{"compound": "K2NaVO8", "space_group": "No. 121", "method": "AM05", "mean atomic volume [Å³/atom]": 13}
{"compound": "GeSe2", "space_group": "No. 21", "method": "PBEsol+D3(BJ)", "mean atomic volume [Å³/atom]": 24}